DFT results

| Crystal | Symmetry | Case | Functional | Remark | Isotropic part of the zinc-67 hyperfine coupling [MHz] | b(⁶⁷Zn) (hyperfine convention A∥ = a + 2b) [MHz] |
|---|---|---|---|---|---|---|
| monoclinic IGZO (InGaZnO4) | P2/m | complex formed by the F interstitial and the F interstitial, Ga and Zn ordered in rows, charge -1, spin 1/2, about Cs symmetry, nucleus: Zn with 6 O at 2.00 to 2.29 Å, 2.24 Å from the atom with the most spin | HSE06 hybrid DFT | this charge is never the stable one; the isotropic part lacks core polarization | -21.2 | -1.56 |